[r2SCAN] ruthenium solute at the Σ5 (210)[001] coincidence-site-lattice symmetric tilt boundary in bcc tungsten, solute swapped for a W atom 1.0 Å from the plane of the boundary, one per 0.90 nm² of boundary area (remark: this method missed its lab check): segregation energy from a substitutional site in bulk W (negative if bound) = -1.29 eV
[PBEsol ΔSCF on r2SCAN+rVV10 geometries] clean α-Al2O3(0001), Co atom (in C11H10Co2O5; bonded to 4 C and Co, and to O of the surface) of the adsorbed product of the step CCTBA → CO* + C11H10Co2O5* (CCTBA dissociates at its Co-C bond), at a coverage of 0.73/nm² (remark: not checked against measurements; the product may have lower forms; less sure for a transition metal in a compound): core-level Co 2p3/2 binding-energy shift (relative to Co bonded to 5 C and Co in gaseous CCTBA) = -1.44 eV
[r2SCAN] cubic Y2O3, aluminum at the yttrium position next to a native oxygen interstitial, charge +2, on the Y site with 6 O at 2.25 to 2.33 Å, atom: O with 2 O at 1.46 to 1.47 Å and 1 Al at 1.93 Å, part of the defect: Bader charge of O (ground state) = -0.29 e, change in the Bader charge of O (from the perfect crystal) = 1.18 e
[LAK ΔSCF on r2SCAN geometries] a-In-Zn-O (cation ratio In:Zn = 1:5), O atom (neighbours Zn at 1.96 Å (which has 4 O), Zn at 1.99 Å (4 O), Zn at 2.00 Å (4 O), In at 2.12 Å (5 O)), no defects, quench #5 (remark: not checked against measurements; a learned potential made the glass): core-level O 1s binding-energy shift (relative to its element's mean in the defect-free film) = 0.00 eV
[HSE06] monoclinic HfO2 (P2_1/c, no. 14), fluorine at the oxygen position next to lutetium at the hafnium position, O site with 3 Hf ligands, mean bond length 2.08 Å, net spin moment 0 μB when the charge is 0 and 1 μB when it is -1 (remark: depends on the cell's size; such energies were too low in their lab check): vertical photoionization energy (electron release from charge -1) = 1.09 eV
[HSE06 on r2SCAN+rVV10 geometries] P21/c ZrO2 with N and F substituting for 3.12% and 3.12% of the anions respectively, unstrained Zr32O60N2F2 supercell (remark: not checked against measurements): energy relative to the polar Pca21 phase = -70.2 meV per formula unit
[r2SCAN] a-Ga-Zn-O (cation ratio Ga:Zn = 1:5), Zn atom (bonded to 5 O; 2.64 Å from the defect) at interstitial H (charge +1; as a hydroxyl; nearest metals Zn at 2.4 Å, Zn at 2.5 Å, Zn at 2.5 Å, Zn at 2.6 Å and Zn at 2.8 Å) (remark: such values missed their lab check; a learned potential made the glass; includes a lasting rearrangement of the glass): quadrupole coupling C_Q of ⁶⁷Zn = 10.4 MHz, field-gradient asymmetry η = 0.28
[r2SCAN on r2SCAN+rVV10 geometries] non-crystalline HfSiO4, reaction Hf-O + CH3OH → Hf-OCH3 + H-O of one molecule with one Hf-O bond, one site selected for low TS energy, d(Hf–O) = 1.98 Å, ∠Hf–O–Si = 142°, attacked Hf with 6 O neighbors, leaving O with 1 Si and 1 Hf (remark: the same calculation in r2SCAN+rVV10 missed its lab check on reaction energies; a learned potential made the glass; other bonds change too; the search is unsure in glasses with a metal; the attacked bond doesn't fully break): reaction energy (from the free gas and the empty glass, negative if favourable) = -0.79 eV
[r2SCAN molecular dynamics] AlF3, Al primary knock-on atom (PKA), α-AlF3, CN = 6 (F), 176 atoms, 0 K, knock-on along the Miller–Bravais direction [1 -0.81 -0.19 0.09], 38° from the closest bond, miss distance 1.0 Å to the F atom 3.4 Å in front (remark: not checked against measurements): energy stored in the relaxed damage (after a recoil of 42.8 eV) = 5.42 eV
[transition-state theory on PBEsol] lone Mo adatom at a square-microfaceted A step on Zr(0001) (remark: the same calculation in r2SCAN+rVV10 missed its lab check on barriers): rate per path of hopping along the step's foot (25 °C) = 0.058 s⁻¹, rate per path of hopping along the step's foot (100 °C) = 35 s⁻¹, rate per path of hopping along the step's foot (250 °C) = 51000 s⁻¹, rate per path of hopping along the step's foot (400 °C) = 2.9e+06 s⁻¹
[r2SCAN] 2H-WSe2 (P6_3/mmc, no. 194), chlorine at the selenium position next to a hydrogen interstitial defect, 2H polytype, at the measured lattice, charge 0, Cs symmetry, local vibrational mode: the highest of 3, mainly a stretch of W-H: anharmonic fundamental wavenumber (along this mode alone) = 2294 cm-1, anharmonic first-overtone wavenumber = 4508 cm-1, anharmonic fundamental wavenumber (with D in place of H) = 1643 cm-1, anharmonic H/D wavenumber ratio = 1.396, anharmonic change of the wavenumber (from the harmonic one) = -3.2 %
[r2SCAN+rVV10] clean rutile SnO2(110) surface after O → 2 Br exchange at 7.0 O sites per nm², surface area of 1.29 nm² per cell (remark: a rebuilt layer, which a real surface needn't reach; sensitive to the slab's thickness): mean Bader charge (added Br bonded to 1 Sn) = -0.45 e, mean Br-Sn bond length (added Br bonded to 1 Sn) = 2.461 Å
[HSE06] Ge, aluminum at a substitutional site next to nitrogen at a substitutional site, at the measured lattice, charge -1, spin 1/2, about Cs symmetry, nucleus: Al with 1 N at 1.90 Å and 3 Ge at 2.49 to 2.54 Å, part of the defect, 3.61 Å from the atom with the most spin (remark: this charge is never the stable one; the isotropic part lacks core polarization): isotropic ²⁷Al hyperfine coupling a = -6.54 MHz, axial ²⁷Al hyperfine coupling b (A∥ = a + 2b) = 0.72 MHz
[HSE06-D3(BJ)//r2SCAN+rVV10] Si(111):OH (one OH bound to each first-layer Si), etch step (*Si)3Si(OH) + HF(g) + HF(g) → (*Si)2SiF(OH) + *SiH + HF(g) (HF breaking the Si-Si back bond, with a second HF as the proton's relay), simulation cell of 1.15 nm² (remark: not checked against measurements; a better way to the gas may need less): desorption energy of the gaseous product = 0.44 eV
[G0W0@ωB97X-D3(BJ)//ωB97X-D3(BJ)] gaseous Cu(nacnac)(SMe2), name: (dimethyl sulfide)(N,N'-dimethyl-2,4-pentanediiminato)copper (remark: not checked against measurements): binding energy of occupied level 19 (counted from the highest, with levels of like energy grouped) = 14.8 eV, binding energy of occupied level 20 (counted from the highest, with levels of like energy grouped) = 15.1 eV, binding energy of occupied level 21 (counted from the highest, with levels of like energy grouped) = 15.2 eV, binding energy of occupied level 22 (counted from the highest, with levels of like energy grouped) = 15.7 eV, binding energy of occupied level 23 (counted from the highest, with levels of like energy grouped) = 15.8 eV, binding energy of occupied level 24 (counted from the highest, with levels of like energy grouped) = 16.4 eV
[r2SCAN+rVV10] OH-terminated α-cristobalite SiO2(101) with 4.9 single Si-OH groups per nm², band of the O-H stretch of hydrogen-bonded OH bonded to Si (the lower in wavenumber of 2 such; one mode per cell) at the reacting site after the step O-H* + SiMe3(OMe) → O-SiMe2(OMe)* + CH4, in-plane cell area of 1.6 nm² (remark: not checked against measurements; the product may have lower forms): infrared intensity (per cell, field normal to the surface) = 190 km/mol